## ZrCuGe$_{2}$ in P4/nmm
WC results
density of states within about 0.2 eV of the Fermi level: 0.420 states/eV per atom